r²SCAN gives I at the Se position (I_Se) in Ni5InSe (P4/mmm) (site fraction 1/4) a substitution energy of 2.20 eV. vdW-DF2 gives a (10-10) slab of Zr3Mn3Ge2Si (thickness: approx. 11 Å, indexing: ordered cell, substitution: Pb for outermost Ge) a density of states within about 0.2 eV of the Fermi level of 0.876 states/eV per atom, a spin polarisation near the Fermi level of -24.72 % and a largest spin moment on one atom of 2.494 μB. BEEF-vdW gives La substituting for Y (next to 10 Ga and 3 Ni) in Y2RuNiGa4 (Amm2) (1 in 8) a density of states within about 0.4 eV of the Fermi level of 0.620 states/eV per atom. MS-PBEl predicts that a neutral O interstitial (O_i) in AuSn3Sb (P1) (30-atom supercell) has a density of states within about 0.4 eV of the Fermi level of 0.421 states/eV per atom. r²SCAN gives YGa3 (Pm-3m) a lattice constant a of 4.245 Å, a density of 6.471 g/cm³, a mean distance to the nearest neighbour of 3.002 Å and a shortest distance between two atoms of 3.002 Å. PET-OMat-S (machine-learned potential) gives Nb at the Zn position (Nb_Zn) in InGaZnO4 (R3m) (site fraction 1/4) a substitution energy of 0.56 eV. GGA-PBEsol predicts that CaCu3Si2Ge2O12 (C2/m) (remark: doubtful) has a hole mass (harmonic mean over directions) of 5.674 m_e. SevenNet-l3i5 (machine-learned potential) gives HfSn2SiO8 (Immm) a shear modulus (Hill average) of 88.88 GPa, a Young's modulus (Hill average) of 231.0 GPa, a Poisson's ratio (Hill average) of 0.299, a longitudinal speed of sound in a polycrystal of 6.716 km/s, a transverse speed of sound in a polycrystal of 3.594 km/s and an elastic Debye temperature of 529.4 K. HSE predicts that the HfNb4N5(100) surface (I4/m) (3.5 Å thin film) (remark: doubtful: it includes the strain energy of another functional's geometry) has a surface energy of 1.68 J/m2. r²SCAN gives Br at the F position (Br_F) (2-fold site) in FeAg3F7 (Cmmm) (14.3% Br-doped) (remark: not the ground state) a density of states within about 0.4 eV of the Fermi level of 0.398 states/eV per atom, a spin polarisation near the Fermi level of 60.79 %, a net spin moment of the cell of 4 μB and a largest spin moment on one atom of 3.971 μB. r²SCAN predicts that Co substituting for V in Nb4VC2N3 (P3m1) (1 in 4) (remark: doubtful) has a net spin moment of the cell of 1.05 μB. GGA-PBEsol predicts that ScSiGeTaO8 (I-4m2) has a formation energy of -2.76 eV/atom. GGA-PBEsol predicts that the Ta6Zn7(10-11) surface (R-3m) (4.3 Å thin film) has a density of states within about 0.2 eV of the Fermi level of 0.786 states/eV per atom. HSE gives ZrNbRu2 (Fm-3m) (remark: doubtful: it includes the strain energy of another functional's geometry) a formation energy of -0.59 eV/atom. PBEsol+D3 gives H at the O position (H_O) in AuOCl (R-3) (site fraction 1/12) a net spin moment of the cell of 0.999 μB and a largest spin moment on one atom of 0.192 μB. HSEsol gives Ca2Zn3Al (P6_3/mmc) a density of states within about 0.4 eV of the Fermi level of 0.325 states/eV per atom.